First-principles data

Ba<sub>2</sub>AgSi [R3m] was studied in HSE06 hybrid DFT, where its calculated VBM–CBM gap equals 0.00 eV. Within HSE06+D3(BJ), Te<sub>2</sub>As<sub>2</sub>S [C2/m] is found to have a calculated VBM–CBM gap of 0.85 eV. Within HSE06 hybrid DFT, YAgO [P4/nmm] is found to have a calculated VBM–CBM gap of 0.00 eV. Within DFT-LDA, the (101) surface of Mn<sub>2</sub>GeSe<sub>4</sub> [I-42m] (10.1 Å slab) (remark: not the ground state) is found to have a calculated VBM–CBM gap of 0.19 eV.